HSE06 run on SrSnF6 (Fm-3m) finished: lowest Γ-point phonon frequency excluding acoustic modes (imaginary reported as negative) = 20.72 cm⁻¹
PBEsol run on RbYTe2 (P-3m1) finished: mean atomic volume = 36.4 Å3/atom
MEAM (force field) run on Fe3 Mn2 (Fmmm) finished: isotropic shear modulus μ (Hill approximation) = 66.83 GPa, E_Hill = 175.8 GPa, Poisson's ratio (Voigt–Reuss–Hill average) = 0.315, longitudinal wave velocity of the polycrystalline aggregate = 5.668 km s⁻¹, transverse acoustic velocity vT in polycrystalline form = 2.946 km s⁻¹, Debye temperature (elastic) = 429.1 K
r2SCAN run on Pd5 Ti3 (P4/mmm) finished: unit-cell edge length a = 3.276 Å, c = 11.45 Å, crystallographic density Dx = 9.135 g cm⁻³, mean nearest-neighbour distance = 2.661 Å; vs measured: a = 3.263, c = 11.436 Å (tetragonal tP8)